First-principles data

Within DD-RSH-CAM, Ga_{Al} in AlN is found to have a nearest-neighbor Ga-N distance (charge state 0) of 1.94 Å and a displacement of Ga from the lattice site in charge state 0 of 0.00 Å.